formula  system  functional  remark  result
a single Mg adatom at an A step (with a square microfacet) of Ir(111)  -  transition-state theory on PBEsol with r2SCAN+rVV10's prefactor  the same calculation in r2SCAN+rVV10 missed its lab check on barriers  k_hop,down per path (T = 25 °C) 2.1e+09 s⁻¹; k_hop,down per path (T = 100 °C) 8.8e+09 s⁻¹; k_hop,down per path (T = 250 °C) 4.6e+10 s⁻¹; k_hop,down per path (T = 400 °C) 1.2e+11 s⁻¹
monoclinic HfO2(001) slab supported on non-crystalline SiO2  O atom (bonded to 1 Al at 1.81 Å and 2 Hf at 2.16 to 2.33 Å; bonded to the added Al; 1.9 Å into the monoclinic HfO2 from the interface) at an O vacancy with 2 Al in place of 2 Hf beside it (charge 0; 1.3 Å into the monoclinic HfO2 from the interface) in a stack  r2SCAN ΔSCF on HSE06 geometries  atoms' shifts narrowly missed their lab check; one small model of the interface  O 1s BE shift vs. the mean BE inside defect-free m-HfO2 -0.43 eV
H at an O vacancy site in amorphous In Si oxide with In and Si in the atomic ratio 14:1  net charge +1, H bridging three In atoms at 1.82, 2.02 and 2.32 Å, minimum H–O separation 2.46 Å  r2SCAN  a learned potential made the glass; this method's wavenumbers just missed their lab check  highest H vibrational frequency in the harmonic approximation 1559 1/cm; Bader charge of H -0.45 e
S grain boundary diffusion along the Σ9 (114)[1-10] symmetric tilt boundary in fcc Rh  -  PBEsol  the same calculation in r2SCAN missed its lab check  ΔE_seg (reference: most stable solute site in bulk Rh, negative = segregation favored) -0.95 eV